Calculated properties

CsYHgTe3 (Cmcm) (gap: own, wavelength: 2000, thickness: 500) was studied in r2SCAN+rVV10 with independent particles and r2SCAN+rVV10's gap, at long wavelengths, where its static refractive index in the independent-particle approximation equals 2.78 and its independent-particle birefringence Δn in the long-wavelength limit equals 0.295.
SnLi3Sb3Te7 (R3, rhombohedral) was studied in r2SCAN+rVV10, where its hole effective mass in the heaviest direction equals 0.29 m_e, its splitting between the top two valence bands at the VBM equals 0.92 eV, its closest approach in energy of the next band to the lowest conduction band in the vicinity of the CBM equals 0.13 eV, its smallest energy separation to the next band among states near the valence band maximum equals 0.64 eV and its n-type Fermi surface complexity factor N_v*K* equals 29.3.
RuReLi2P2 (P-4m2, tetragonal) was studied in DFT-r2SCAN, where its cell volume per atom equals 15 Å^3/atom.
alpha-Na3PO4 (P-421c) was studied in DFT-HSE06, where its calculated minimum vertical gap between the valence and conduction bands equals 6.18 eV.
YLaO2Te (P4/nmm, tetragonal) was studied in DFT-r2SCAN, where its formation energy per atom equals -3.3 eV per atom.
NaKB2O4 (C2, monoclinic) was studied in DFT-HSE06, where its calculated band gap E_g equals 6.0 eV.
Within DFT-r2SCAN, ScBa2SbO6 (Fm-3m, cubic) is found to have a magnetization M of 0.0 Bohr magnetons per atom.
FeAgSe2 (Pmc21, orthorhombic) was studied in DFT-r2SCAN, where its formation energy per atom equals -0.3 eV per atom.
Ti3ZrPb4O12 (I4mm, tetragonal) was studied in DFT-HSE06, where its calculated band gap E_g equals 3.5 eV.
LiRuAs (P4/nmm) was studied in phonons alone in PBEsol, at 300 K, where its electron λ_mfp(300 K) equals 10.2 nm.
Within rev-vdW-DF2, Ga2PSe (P-3m1) is found to have a magnetization M of 0.0 Bohr magnetons per atom.
Within DFT-r2SCAN, TiBaTl2Se4 (I-42m, tetragonal) is found to have a formation energy per atom of -1.3 eV per atom.